DFT results

Crystal	Case	Functional	Remark	Thermochemical threshold energy at 0 K [eV]
gas-phase ion-pair process e⁻ + IrO$_{2}$(OH)$_{2}$ → IrO$_{2}$(OH)⁺ + OH⁻ + e⁻	-	ωB97M-V//ωB97X-D3(BJ)	not checked against measurements	10.25
SnI⁺ + H + 2e⁻ channel in electron ionization of gaseous SnHI	-	r2SCAN-D4//ωB97X-D3(BJ)	not checked against measurements	9.47
dipolar dissociation (DD) channel e⁻ + CoI$_{3}$ → I⁻ + [CoI$_{2}$]⁺ + e⁻ (gas phase)	-	PBE0-D3(BJ)//ωB97X-D3(BJ)	not checked against measurements; a ground state's spin is unsure	7.30
H-loss channel forming Fe(CO)⁻ in DEA to gaseous FeH(CO)	-	r2SCAN-D4//ωB97X-D3(BJ)	not checked against measurements	2.22
the gas-phase ion-pair formation e⁻ + SnH3(tBu) → SnH3⁻ + tBu⁺ + e⁻	-	PBE0-D3(BJ)//ωB97X-D3(BJ)	not checked against measurements	7.25
gas-phase dissociative electron attachment e⁻ + GaBr3(SMe2) → GaBr2(SMe2) + Br⁻	-	r2SCAN-D4//ωB97X-D3(BJ)	not checked against measurements	0.39
the gas-phase dissociative ionization e⁻ + SnCl2Br → SnClBr + Cl⁺ + 2 e⁻	-	CCSD(T)//ωB97X-D3(BJ)	not checked against measurements	14.72
OH⁻ formation via the gas-phase ion-pair process Al(OH) + e → OH⁻ + Al⁺ + e	-	B2GP-PLYP-D3(BJ)//ωB97X-D3(BJ)	not checked against measurements	9.72
FeI(CO)$_{2}$⁺ + I + 2e⁻ channel in electron ionization of gaseous FeI$_{2}$(CO)$_{2}$	-	B2GP-PLYP-D3(BJ)//ωB97X-D3(BJ)	not checked against measurements; a ground state's spin is unsure	9.82
gas-phase dissociative ionization e⁻ + BMe3(PH3) → BMe2(PH3)⁺ + CH3 + 2 e⁻	-	B2GP-PLYP-D3(BJ)//ωB97X-D3(BJ)	not checked against measurements	8.94
dissociative electron attachment to gas-phase HSCH$_{2}$CH$_{2}$SH forming SH⁻ and CH$_{2}$CH$_{2}$SH	parent molecule: 1,2-ethanedithiol	CCSD(T)//ωB97X-D3(BJ)	not checked against measurements	0.86
Cl-loss channel forming Rh(CO)$_{3}$⁻ in DEA to gaseous RhCl(CO)$_{3}$	-	PBE0-D3(BJ)//ωB97X-D3(BJ)	not checked against measurements	1.29